- an adlayer of atomic H on Al-terminated γ-TiAl(110), 1.37 nm² cell: optB88-vdW//rev-vdW-DF2 (remark: not checked against measurements) E_form per adsorbate (mean, 0.7 nm⁻², H2(g) reference) -0.55 eV, E_form per adsorbate (mean, 2.2 nm⁻², H2(g) reference) -0.56 eV, E_form per adsorbate (mean, 4.4 nm⁻², H2(g) reference) -0.53 eV, E_form per adsorbate (mean, 6.6 nm⁻², H2(g) reference) -0.48 eV, E_form per adsorbate (mean, 8.8 nm⁻², H2(g) reference) -0.41 eV, E_form per adsorbate (mean, 11.0 nm⁻², H2(g) reference) -0.38 eV
- OH adsorbate layer on the Si termination of C49-TiSi2(021) (axis convention a < c < b), 1.36 nm² surface supercell: optB88-vdW//rev-vdW-DF2 (remark: not checked against measurements) mean reaction energy per adsorbate for forming the adlayer from H2O(g) and H2(g), at 0.7 nm⁻² -1.37 eV, mean reaction energy per adsorbate for forming the adlayer from H2O(g) and H2(g), at 2.2 nm⁻² -1.34 eV, mean reaction energy per adsorbate for forming the adlayer from H2O(g) and H2(g), at 3.7 nm⁻² -1.29 eV, mean reaction energy per adsorbate for forming the adlayer from H2O(g) and H2(g), at 5.9 nm⁻² -1.24 eV, mean reaction energy per adsorbate for forming the adlayer from H2O(g) and H2(g), at 7.4 nm⁻² -1.23 eV
- adlayer of acac on Si-terminated IrSi(011) (axes b < a < c), 1.57 nm² cell, acac: acetylacetonate: optB88-vdW//rev-vdW-DF2 (remark: not checked against measurements) average formation energy ΔE_form per adsorbed species at 0.6 adsorbates/nm², with gaseous CH4, H2O and H2 as references 3.43 eV, average formation energy ΔE_form per adsorbed species at 1.3 adsorbates/nm², with gaseous CH4, H2O and H2 as references 3.39 eV, average formation energy ΔE_form per adsorbed species at 1.9 adsorbates/nm², with gaseous CH4, H2O and H2 as references 3.29 eV, average formation energy ΔE_form per adsorbed species at 2.5 adsorbates/nm², with gaseous CH4, H2O and H2 as references 3.29 eV, average formation energy ΔE_form per adsorbed species at 3.2 adsorbates/nm², with gaseous CH4, H2O and H2 as references 3.78 eV, average formation energy ΔE_form per adsorbed species at 5.1 adsorbates/nm², with gaseous CH4, H2O and H2 as references 4.41 eV
- an adlayer of atomic C on Si/Ti-terminated Ti5Si3(0001), 1.44 nm² cell: optB88-vdW//rev-vdW-DF2 (remark: not checked against measurements) mean reaction energy per adsorbate for forming the adlayer from CH4(g) and H2(g), at 2.1 nm⁻² -1.41 eV
- C adlayer on the Rh(211) surface, 1.07 nm² surface supercell: r2SCAN+rVV10//rev-vdW-DF2 (remark: a forced packing, past saturation; the slab's lower magnetic state isn't used) mean reaction energy per adsorbate for forming the adlayer from CH4(g) and H2(g), at 16.9 nm⁻² 3.17 eV
- adsorbed CH on the N/Ti-terminated (100) surface of TiN, 1.07 nm² surface supercell: optB88-vdW//rev-vdW-DF2 (remark: not checked against measurements) mean reaction energy per adsorbate for forming the adlayer from CH4(g) and H2(g), at 0.9 nm⁻² 2.41 eV, mean reaction energy per adsorbate for forming the adlayer from CH4(g) and H2(g), at 3.7 nm⁻² 2.39 eV, mean reaction energy per adsorbate for forming the adlayer from CH4(g) and H2(g), at 5.6 nm⁻² 2.39 eV, mean reaction energy per adsorbate for forming the adlayer from CH4(g) and H2(g), at 7.5 nm⁻² 2.40 eV, mean reaction energy per adsorbate for forming the adlayer from CH4(g) and H2(g), at 9.3 nm⁻² 2.45 eV, mean reaction energy per adsorbate for forming the adlayer from CH4(g) and H2(g), at 11.2 nm⁻² 2.48 eV
- an adlayer of atomic C on N-terminated ε-TaN(10-11), 1.12 nm² cell: rev-vdW-DF2 (remark: not checked against measurements; the surface itself rearranges; lies above a mixture of thinner and denser layers in rev-vdW-DF2) mean reaction energy per adsorbate for forming the adlayer from CH4(g) and H2(g), at 7.1 nm⁻² 2.78 eV
- adlayer of atomic Si on Si-terminated hexagonal MoSi2(10-11), 1.07 nm² surface supercell: r2SCAN+rVV10//rev-vdW-DF2 (remark: not checked against measurements; at best metastable in rev-vdW-DF2) mean reaction energy per adsorbate for forming the adlayer from SiH4(g) and H2(g), at 16.9 nm⁻² 0.04 eV
- adlayer of atomic Ru on Ru/Si-terminated CsCl-type RuSi(110), 0.97 nm² surface supercell: RPBE//rev-vdW-DF2 (remark: not checked against measurements; lies above a mixture of thinner and denser layers in rev-vdW-DF2; the program warned about an electronic state) average formation energy per adsorbate at a coverage of 8.2 nm⁻², relative to bulk Ru 1.02 eV, average formation energy per adsorbate at a coverage of 14.4 nm⁻², relative to bulk Ru 0.74 eV
- adsorbed CH3C on the Al/Ir-terminated (110) surface of IrAl, 1.02 nm² surface supercell: RPBE//rev-vdW-DF2 (remark: not checked against measurements) mean reaction energy per adsorbate for forming the adlayer from CH4(g) and H2(g), at 1.0 nm⁻² 2.22 eV, mean reaction energy per adsorbate for forming the adlayer from CH4(g) and H2(g), at 2.0 nm⁻² 2.30 eV, mean reaction energy per adsorbate for forming the adlayer from CH4(g) and H2(g), at 2.9 nm⁻² 2.40 eV, mean reaction energy per adsorbate for forming the adlayer from CH4(g) and H2(g), at 4.9 nm⁻² 2.77 eV, mean reaction energy per adsorbate for forming the adlayer from CH4(g) and H2(g), at 5.9 nm⁻² 2.87 eV, mean reaction energy per adsorbate for forming the adlayer from CH4(g) and H2(g), at 7.8 nm⁻² 3.02 eV
- overlayer of CHC species on the ScSi(010) slab terminated by both Sc and Si atoms (bulk axes c < a < b), 1.16 nm² surface supercell: optB88-vdW//rev-vdW-DF2 (remark: not checked against measurements) mean reaction energy per adsorbate for forming the adlayer from CH4(g) and H2(g), at 6.9 nm⁻² 3.25 eV
- an adlayer of CH3O on Al-terminated Al3Ta(110), 1.4 nm² cell: r2SCAN+rVV10//rev-vdW-DF2 (remark: not checked against measurements) average formation energy ΔE_form per adsorbed species at 0.7 adsorbates/nm², with gaseous CH4, H2O and H2 as references -0.38 eV, average formation energy ΔE_form per adsorbed species at 2.9 adsorbates/nm², with gaseous CH4, H2O and H2 as references -0.46 eV, average formation energy ΔE_form per adsorbed species at 4.3 adsorbates/nm², with gaseous CH4, H2O and H2 as references -0.39 eV, average formation energy ΔE_form per adsorbed species at 5.7 adsorbates/nm², with gaseous CH4, H2O and H2 as references -0.34 eV, average formation energy ΔE_form per adsorbed species at 7.2 adsorbates/nm², with gaseous CH4, H2O and H2 as references -0.26 eV, average formation energy ΔE_form per adsorbed species at 8.6 adsorbates/nm², with gaseous CH4, H2O and H2 as references -0.20 eV
- adsorbed NH on the (111) surface of nickel, 0.85 nm² surface supercell: r2SCAN+rVV10//rev-vdW-DF2 (remark: not checked against measurements; its magnetic state may differ from rev-vdW-DF2's) mean reaction energy per adsorbate for forming the adlayer from NH3(g) and H2(g), at 7.1 nm⁻² -0.04 eV
- adsorbed N(CH3)2 on the Al/Rh-terminated (110) surface of RhAl, 1.01 nm² surface supercell: r2SCAN+rVV10//rev-vdW-DF2 (remark: not checked against measurements) average formation energy ΔE_form per adsorbed species at 1.0 adsorbates/nm², with gaseous CH4, NH3 and H2 as references 1.49 eV, average formation energy ΔE_form per adsorbed species at 2.0 adsorbates/nm², with gaseous CH4, NH3 and H2 as references 1.44 eV, average formation energy ΔE_form per adsorbed species at 3.0 adsorbates/nm², with gaseous CH4, NH3 and H2 as references 1.48 eV, average formation energy ΔE_form per adsorbed species at 4.0 adsorbates/nm², with gaseous CH4, NH3 and H2 as references 1.45 eV, average formation energy ΔE_form per adsorbed species at 4.9 adsorbates/nm², with gaseous CH4, NH3 and H2 as references 1.86 eV, average formation energy ΔE_form per adsorbed species at 5.9 adsorbates/nm², with gaseous CH4, NH3 and H2 as references 2.18 eV
- I-covered NbSi2(10-12) surface with Si termination (atomic I adlayer), 1.53 nm² surface supercell: optB88-vdW//rev-vdW-DF2 (remark: not checked against measurements; the surface itself rearranges; at best metastable in rev-vdW-DF2) E_form per adsorbate (mean, 8.5 nm⁻², I2(g) reference) -1.06 eV
- CH3CH(CH2)CH3 adlayer on the Al-terminated θ-CuAl2(001) surface, 1.46 nm² surface supercell: RPBE//rev-vdW-DF2 (remark: not checked against measurements; the surface itself rearranges; at best metastable in rev-vdW-DF2; may be far too high, as forms that rebuild the surface were set aside) mean reaction energy per adsorbate for forming the adlayer from CH4(g) and H2(g), at 6.2 nm⁻² 4.57 eV
- adlayer of ZrCp on Si-terminated ZrSi2(021) (axes c < a < b), 0.92 nm² surface supercell: optB88-vdW//rev-vdW-DF2 (remark: not checked against measurements) average formation energy per adsorbate with respect to solid Zr, CH4 gas and H2 gas, 1.1 adsorbates/nm² 2.73 eV, average formation energy per adsorbate with respect to solid Zr, CH4 gas and H2 gas, 2.2 adsorbates/nm² 2.92 eV, average formation energy per adsorbate with respect to solid Zr, CH4 gas and H2 gas, 3.3 adsorbates/nm² 3.19 eV, average formation energy per adsorbate with respect to solid Zr, CH4 gas and H2 gas, 4.4 adsorbates/nm² 3.56 eV
- an adlayer of CHC on Ni/Si-terminated NiSi(010) (axes b < a < c), 1.16 nm² cell: rev-vdW-DF2 (remark: not checked against measurements; the surface itself rearranges; at best metastable in rev-vdW-DF2) mean reaction energy per adsorbate for forming the adlayer from CH4(g) and H2(g), at 11.3 nm⁻² 3.67 eV
- P-covered Mo5Si3(110) surface with Si termination (atomic P adlayer), 1.01 nm² surface supercell: optB88-vdW//rev-vdW-DF2 (remark: not checked against measurements) mean reaction energy per adsorbate for forming the adlayer from PH3(g) and H2(g), at 1.0 nm⁻² -1.30 eV, mean reaction energy per adsorbate for forming the adlayer from PH3(g) and H2(g), at 4.0 nm⁻² -1.22 eV, mean reaction energy per adsorbate for forming the adlayer from PH3(g) and H2(g), at 6.0 nm⁻² -1.06 eV, mean reaction energy per adsorbate for forming the adlayer from PH3(g) and H2(g), at 8.0 nm⁻² -0.80 eV, mean reaction energy per adsorbate for forming the adlayer from PH3(g) and H2(g), at 11.9 nm⁻² -0.54 eV, mean reaction energy per adsorbate for forming the adlayer from PH3(g) and H2(g), at 13.9 nm⁻² -0.46 eV
- adlayer of NiCp on Al/Ni-terminated NiAl(110), 0.94 nm² surface supercell: RPBE//rev-vdW-DF2 (remark: not checked against measurements) average formation energy per adsorbate with respect to solid Ni, CH4 gas and H2 gas, 1.1 adsorbates/nm² 6.16 eV, average formation energy per adsorbate with respect to solid Ni, CH4 gas and H2 gas, 2.1 adsorbates/nm² 6.30 eV, average formation energy per adsorbate with respect to solid Ni, CH4 gas and H2 gas, 3.2 adsorbates/nm² 6.62 eV, average formation energy per adsorbate with respect to solid Ni, CH4 gas and H2 gas, 4.3 adsorbates/nm² 7.16 eV
- layer of adsorbed N(CH3)2 on the Si-terminated PtSi(011) slab (axes labelled so that b < a < c), 1.58 nm² surface supercell: rev-vdW-DF2 (remark: not checked against measurements; the surface itself rearranges) average formation energy ΔE_form per adsorbed species at 5.7 adsorbates/nm², with gaseous CH4, NH3 and H2 as references 0.95 eV
- adsorbed HCOO on the (0001) surface of ruthenium, 1.02 nm² surface supercell: RPBE//rev-vdW-DF2 average formation energy ΔE_form per adsorbed species at 9.8 adsorbates/nm², with gaseous H2O, CH4 and H2 as references 2.39 eV
- Br-covered tetragonal WSi2(112) surface with Si termination (atomic Br adlayer), 1.24 nm² surface supercell: optB88-vdW//rev-vdW-DF2 (remark: not checked against measurements; the surface itself rearranges) E_form per adsorbate (mean, 5.6 nm⁻², Br2(g) reference) -1.85 eV, E_form per adsorbate (mean, 6.4 nm⁻², Br2(g) reference) -1.76 eV, E_form per adsorbate (mean, 8.0 nm⁻², Br2(g) reference) -1.61 eV, E_form per adsorbate (mean, 9.6 nm⁻², Br2(g) reference) -1.43 eV
- Al adlayer on the Ir(100) surface, 1.19 nm² surface supercell: rev-vdW-DF2 (remark: not checked against measurements) average formation energy per adsorbate at a coverage of 0.8 nm⁻², relative to bulk Al -2.12 eV, average formation energy per adsorbate at a coverage of 3.4 nm⁻², relative to bulk Al -2.05 eV, average formation energy per adsorbate at a coverage of 5.0 nm⁻², relative to bulk Al -2.03 eV, average formation energy per adsorbate at a coverage of 6.7 nm⁻², relative to bulk Al -2.03 eV, average formation energy per adsorbate at a coverage of 8.4 nm⁻², relative to bulk Al -1.83 eV, average formation energy per adsorbate at a coverage of 10.1 nm⁻², relative to bulk Al -1.68 eV
- SiF adlayer on Si-terminated CoSi2(111), 1.12 nm² surface supercell: rev-vdW-DF2 (remark: not checked against measurements) average formation energy ΔE_form per adsorbed species at 11.7 adsorbates/nm², with gaseous HF, SiH4 and H2 as references -1.36 eV
- an adlayer of OH on Co/Si-terminated CoSi(100), 1.17 nm² cell: r2SCAN+rVV10//rev-vdW-DF2 (remark: not checked against measurements; the energy of spin polarization is rev-vdW-DF2's; the slab's lower magnetic state isn't used) mean reaction energy per adsorbate for forming the adlayer from H2O(g) and H2(g), at 0.9 nm⁻² -0.98 eV, mean reaction energy per adsorbate for forming the adlayer from H2O(g) and H2(g), at 3.4 nm⁻² -0.96 eV, mean reaction energy per adsorbate for forming the adlayer from H2O(g) and H2(g), at 5.1 nm⁻² -0.93 eV
- an adlayer of N(CH3)2 on Mo/N-terminated β-Mo2N(001), 1.08 nm² cell: optB88-vdW//rev-vdW-DF2 (remark: not checked against measurements) average formation energy ΔE_form per adsorbed species at 0.9 adsorbates/nm², with gaseous CH4, NH3 and H2 as references 0.71 eV, average formation energy ΔE_form per adsorbed species at 1.9 adsorbates/nm², with gaseous CH4, NH3 and H2 as references 0.72 eV, average formation energy ΔE_form per adsorbed species at 2.8 adsorbates/nm², with gaseous CH4, NH3 and H2 as references 0.73 eV, average formation energy ΔE_form per adsorbed species at 3.7 adsorbates/nm², with gaseous CH4, NH3 and H2 as references 0.72 eV, average formation energy ΔE_form per adsorbed species at 4.6 adsorbates/nm², with gaseous CH4, NH3 and H2 as references 0.82 eV, average formation energy ΔE_form per adsorbed species at 5.6 adsorbates/nm², with gaseous CH4, NH3 and H2 as references 1.00 eV
- Cl adlayer on the Co(0001) surface, 0.85 nm² surface supercell: rev-vdW-DF2 (remark: not checked against measurements) E_form per adsorbate (mean, 1.2 nm⁻², Cl2(g) reference) -2.37 eV, E_form per adsorbate (mean, 2.4 nm⁻², Cl2(g) reference) -2.38 eV, E_form per adsorbate (mean, 4.7 nm⁻², Cl2(g) reference) -2.36 eV, E_form per adsorbate (mean, 5.9 nm⁻², Cl2(g) reference) -2.33 eV, E_form per adsorbate (mean, 7.1 nm⁻², Cl2(g) reference) -2.28 eV, E_form per adsorbate (mean, 8.2 nm⁻², Cl2(g) reference) -2.20 eV
- an adlayer of Cp on Si-terminated TiSi(210) (axes b < c < a), 1.95 nm² cell: rev-vdW-DF2 (remark: not checked against measurements) mean reaction energy per adsorbate for forming the adlayer from CH4(g) and H2(g), at 0.5 nm⁻² 4.59 eV, mean reaction energy per adsorbate for forming the adlayer from CH4(g) and H2(g), at 1.0 nm⁻² 4.59 eV, mean reaction energy per adsorbate for forming the adlayer from CH4(g) and H2(g), at 1.5 nm⁻² 4.61 eV, mean reaction energy per adsorbate for forming the adlayer from CH4(g) and H2(g), at 2.1 nm⁻² 4.63 eV, mean reaction energy per adsorbate for forming the adlayer from CH4(g) and H2(g), at 2.6 nm⁻² 4.77 eV
- adsorbed SiCl on the (110) surface of molybdenum, 1.12 nm² surface supercell: rev-vdW-DF2 (remark: at best metastable in rev-vdW-DF2) average formation energy ΔE_form per adsorbed species at 0.9 adsorbates/nm², with gaseous SiH4, HCl and H2 as references -2.44 eV, average formation energy ΔE_form per adsorbed species at 12.5 adsorbates/nm², with gaseous SiH4, HCl and H2 as references -1.53 eV
- adsorbed N(CH3)2 on the (110) surface of tungsten, 1.14 nm² surface supercell: optB88-vdW//rev-vdW-DF2 (remark: lies above a mixture of thinner and denser layers in rev-vdW-DF2) average formation energy ΔE_form per adsorbed species at 4.4 adsorbates/nm², with gaseous CH4, NH3 and H2 as references 0.70 eV
- adlayer of tmm on Al/Ru-terminated RuAl(110), 1.01 nm² cell, tmm: trimethylenemethane: RPBE//rev-vdW-DF2 (remark: not checked against measurements) mean reaction energy per adsorbate for forming the adlayer from CH4(g) and H2(g), at 1.0 nm⁻² 4.23 eV, mean reaction energy per adsorbate for forming the adlayer from CH4(g) and H2(g), at 2.0 nm⁻² 4.38 eV, mean reaction energy per adsorbate for forming the adlayer from CH4(g) and H2(g), at 3.0 nm⁻² 4.62 eV, mean reaction energy per adsorbate for forming the adlayer from CH4(g) and H2(g), at 3.9 nm⁻² 5.09 eV